Calculated properties

According to r2SCAN+rVV10, NEt3 adsorbed on hydroxylated monoclinic ZrO2(-111), with 4.5 bridging OH per nm² (not dissociated, surface concentration 0.75E14 cm-2) (remark: not checked against measurements) has an electronic adsorption energy ΔE_ads, exothermic negative of -0.97 eV.
At the LAK ΔSCF on r2SCAN geometries level, an O atom (neighbours Ga at 1.82 Å (which has 4 O), Zn at 1.96 Å (4 O), In at 2.05 Å (5 O)) in reduced-density amorphous InGaZnO4 (ρ = 5.53 g cm⁻³) (undefected host, quenched structure no. 2) (remark: not checked against measurements; a learned potential made the glass) shows an O 1s core-level shift (CLS) from the mean O binding energy in the pristine film of 0.21 eV.
According to rev-vdW-DF2, SiCl adsorbed on Rh(111) has a minimum adsorbate–surface Si–Rh distance of 2.29 Å and a silicon–chlorine bond length in the adsorbate of 2.05 Å.
According to rev-vdW-DF2, CH2NH adsorbed on the Si-terminated NiSi2(111) surface (remark: this method missed its lab check) has an adsorbate binding energy (negative = attractive) of -1.42 eV and an energy of formation from CH4(g), NH3(g) and H2(g) of 0.98 eV.